{"formula": "La2Th3", "sg": "R-3m", "xc": "r2SCAN+rVV10", "formation energy [eV per atom]": 0.01}
{"formula": "ScMg₃TiSb₄", "sg": "Cmc2₁", "xc": "r2SCAN+rVV10", "net magnetic moment [μB per atom]": 0.00}
{"formula": "Cs₂CaTe₂", "sg": "Ibam", "xc": "DFT-HSE06", "calculated band gap [eV]": 3.06}
{"formula": "Co₂Al₂Si(110)", "sg": "P-4c2", "case": "nonmagnetic calculation", "xc": "DFT-r2SCAN", "surface energy [J/m²]": 2.03}
{"formula": "CaLu₂(NO₃)₈(100)", "sg": "I-4", "xc": "DFT-r2SCAN", "remark": "perhaps lowered by a distortion", "surface energy [J/m²]": 0.14}
{"formula": "CuO", "sg": "C2/c", "xc": "r2SCAN+U+rVV10", "largest atomic moment [μB]": 0.65, "magnetisation [T]": 0.00, "lead of parallel spins over the best other order [meV per magnetic atom]": -70.4, "expt.": "CuO (monoclinic, C2/c): ordered moment = 0.6 μB (for Cu)"}
{"formula": "LaBiZnO₄", "sg": "Pca2₁", "xc": "r2SCAN+rVV10", "formation energy [eV per atom]": -2.27}
{"formula": "Ti₄Mo₂Mn₇", "sg": "R-3m", "case": "nonmagnetic calculation", "xc": "DFT-r2SCAN", "calculated band gap [eV]": 0.00}
{"formula": "FeNi₂Ge₃(121)", "sg": "Pnma", "xc": "DFT-r2SCAN", "surface energy [J/m²]": 1.53}
{"formula": "ScNi₃H(20-21)", "sg": "P6₃/mmc", "case": "nonmagnetic calculation", "xc": "DFT-r2SCAN", "surface energy [J/m²]": 1.98}
{"formula": "Ca₃Ru", "sg": "Cmmm", "xc": "DFT-r2SCAN", "remark": "the magnetic order is undecided", "largest atomic moment [μB]": 0.75, "magnetisation [T]": 0.00, "size of the spin polarisation at Fermi level [%]": 0.00, "lead of parallel spins over the best other order [meV per magnetic atom]": -4}
{"formula": "Sc₂Au₄ZnAl(101)", "sg": "P4/mmm", "xc": "DFT-r2SCAN", "work function [eV]": 4.56}
{"formula": "Sr2MgO2(SO4)", "sg": "P-1", "xc": "DFT-r2SCAN", "volume [Å³ per atom]": 13.1}
{"formula": "K₁₂Ga₅Ge₇H₄₁", "sg": "Pm", "xc": "DFT-r2SCAN", "volume [Å³ per atom]": 15.9}
{"formula": "MnCo₂Ir", "sg": "P4/mmm", "xc": "DFT-r2SCAN", "density [g/cm³]": 11.90, "energy above competing phases [meV/atom]": 73, "cohesive energy [eV/atom]": 5.11, "states at Fermi level [per eV per atom]": 0.44}
{"formula": "Fe₁₀O₁₃(OH)₂Br₂", "sg": "C2", "xc": "r2SCAN+U+rVV10", "largest atomic moment [μB]": 3.90, "magnetisation [T]": 0.00, "lead of parallel spins over the best other order [meV per magnetic atom]": -252}
{"formula": "RbBC₇(0001)", "sg": "P-6m2", "xc": "r2SCAN+rVV10", "surface energy [J/m²]": 0.46}
{"formula": "Fr₂RaSrBi₂", "sg": "Pmc2₁", "xc": "r2SCAN+rVV10", "shear modulus [GPa]": 8.2, "Young's modulus [GPa]": 21.4}
{"formula": "Cu10In4Ga5AlS20", "sg": "P1", "xc": "DFT-r2SCAN", "shear modulus [GPa]": 33, "Young's modulus [GPa]": 88}
{"formula": "monoclinic silver(II) oxide", "xc": "DFT-r2SCAN", "net magnetic moment [μB per atom]": 0.00}
{"formula": "Au₂ScRuO₆", "sg": "P2/m", "xc": "DFT-r2SCAN", "volume [Å³ per atom]": 12.4}
{"formula": "vanadium dioxyfluoride (VO₂F)", "sg": "P2₁/c", "xc": "DFT-r2SCAN", "calculated band gap [eV]": 2.26}
{"formula": "Nb₂SeO₆", "sg": "C2/c", "xc": "r2SCAN+rVV10", "density [g/cm³]": 5.22, "energy above competing phases [meV/atom]": 97, "cohesive energy [eV/atom]": 6.02}
{"formula": "MnTi₂Ta₁₇Nb₄S₁₆", "sg": "Pm", "xc": "DFT (LDA)", "shear modulus [GPa]": 71, "Young's modulus [GPa]": 182}